Within scalar-relativistic PBE0, an isolated neutral Cs–Pb atom pair (head-on impact, CM-frame energies, lowest electronic state obtained) (remark: not checked against measurements) is found to have a distance of closest approach (at 300 eV) of 1.063 Å, a distance of closest approach (at 1000 eV) of 0.794 Å and a distance of closest approach (at 3000 eV) of 0.581 Å. An O atom (bonded to 4 Ga; to 3 Ga without the defect; 3.27 Å from the defect) at an O vacancy (charge +2; the missing O was bonded to 3 Ga; nearest metals Ga at 2.0 Å, Ga at 2.1 Å, Ga at 2.7 Å, Ga at 3.0 Å and Ga at 3.0 Å) in amorphous-phase Ga2O3 was studied in r2SCAN meta-GGA (remark: such values missed their lab check; a learned potential made the glass), where its quadrupole coupling C_Q of ¹⁷O equals 3.45 MHz and its field-gradient asymmetry η equals 0.55. gaseous CrCl4⁺ (doublet, cation of: chromium tetrachloride) was studied in ωB97X-D3(BJ), where its Hirshfeld charge on the Cr atom equals 0.61 e, its Hirshfeld charge on each Cl atom equals 0.10 e, its Hirshfeld spin population on the Cr atom equals 1.01 and its Hirshfeld spin population on each Cl atom equals 0.00. Within PBEsol on HSE06 geometries, the N_O–V_Zn complex in wurtzite ZnO (charge -2, spin 1/2, about Cs symmetry, nucleus: O with 4 Zn at 1.95 to 2.03 Å, 3.12 Å from the atom with the most spin, mean of 2 alike) is found to have an isotropic ¹⁷O hyperfine coupling a of -2.26 MHz, an axial ¹⁷O hyperfine coupling b (A∥ = a + 2b) of -1.80 MHz, a quadrupole coupling eQVzz/h of ¹⁷O of 0.63 MHz and a net spin on the atom (in its Voronoi cell) of 0.008 electrons. Within HSE06 on r²SCAN geometries, an O atom (bonded to 2 Ga and 1 Zn; 3.00 Å from the defect) at interstitial H (charge -1; as H on metal; nearest metals In at 1.8 Å, Ga at 2.7 Å, Ga at 2.7 Å, Zn at 2.8 Å and Zn at 2.9 Å) in amorphous In-Ga-Zn-O (In:Ga:Zn = 1:3:2) (remark: such values missed their lab check; a learned potential made the glass; usually not the lowest form at this charge) is found to have a quadrupole coupling C_Q of ¹⁷O of 4.58 MHz. Within r²SCAN+rVV10, the BF3/amorphous SiO2 adsorption system, dried surface with strained, exposed silicon and 1.4 free OH per nm² (molecularly adsorbed at 0.69 per nm²) (remark: one small patch, and a learned potential made the glass; the surface is metastable, as it has a lower form; at best metastable, as a reacted form is lower in r2SCAN+rVV10) is found to have a shortest bond from adsorbate B to surface O of 1.58 Å, a shortest hydrogen bond (O-H···F, from the surface's H to the acceptor) of 1.93 Å and a largest change in B-F bond length on adsorption of 0.073 Å. Within LAK on r²SCAN geometries, an In atom (bonded to 5 O at 2.06 to 2.30 Å) in amorphous In-Ga-Zn-O (In:Ga:Zn = 5:1:3) (undefected host, quenched structure no. 1) (remark: such values missed their lab check, which had only other elements; a learned potential made the glass) is found to have a quadrupole coupling C_Q of ¹¹⁵In of -228 MHz. Within r²SCAN+rVV10, polar orthorhombic HfO2 with both Si substitution (3.12% of cation sites) and uncompensated O-site vacancies (1.56% of O sites) (no applied stress, one SQS realization with cell contents Hf31SiO63) (remark: not checked against measurements) is found to have a Hill bulk modulus of 220 GPa and a Hill shear modulus of 113 GPa.